optB86b-vdW on r²SCAN geometries gives vacancy-assisted Co migration in ScAl intermetallic in Pm-3m (substituting for Sc, as a complex with a vacant Sc site) a Co magnetic moment in the lowest-energy configuration of 0 μB.